Simulation summary

HSE predicts that tetragonal ordered In<sub>0.5</sub>Al<sub>0.5</sub>F<sub>2</sub> (P4/mmm, no. 123) has a calculated least direct gap of 4.12 eV. r²SCAN predicts that tetragonal ThPtAu (I4/mmm, no. 139) has a net magnetic moment of 0.00 μB per atom. GGA-PBEsol predicts that CRu3U (#221) has a volume of 13.8 Å³ per atom. r²SCAN gives tetragonal BiPaO<sub>4</sub> (I4<sub>1</sub>/amd, no. 141) a volume of 13.7 Å³ per atom. r²SCAN predicts that orthorhombic LiCdP (Pnma, no. 62) has a formation energy of -0.47 eV per atom. GGA-PBEsol predicts that cubic Y<sub>2</sub>MgSn (Fm-3m, no. 225) has a formation energy of -0.47 eV per atom. HSE gives monoclinic CsBTeS (C2/m, no. 12) a calculated least direct gap of 2.59 eV. GW (G0W0@r²SCAN) predicts that rhombohedral CsGeI<sub>3</sub> (R3m, no. 160) has a calculated band gap of 1.43 eV. As measured, it has a band gap of 1.6 eV. r²SCAN predicts that cubic Th<sub>3</sub>ScPb<sub>3</sub>Bi (Pm-3m, no. 221) has a net magnetic moment of 0.00 μB per atom. GGA-PBEsol predicts that tetragonal KBiTi<sub>2</sub>O<sub>6</sub> (P4mm, no. 99) has a density of 5.89 g/cm³. Measurements on K0.5Bi0.5TiO3 (alloy, tetragonal, P4mm) find a density of 5.77 g/cm³ (ceramic, 298 K, X-ray density, powder XRD Rietveld). r²SCAN predicts that Ra3BaPt2 (P-3m1) has a volume of 48.6 Å³ per atom. r²SCAN, for the best-conducting or the mean polarisation gives tetragonal LiMo<sub>2</sub>S<sub>4</sub> (I4<sub>1</sub>22, no. 98) (wavelength: 633, thickness: 10) (remark: above a zero of ε1 at 0.17 eV that is too damped to count) an energy of the lowest plasmon for the best-conducting or the mean polarisation of 20.96 eV.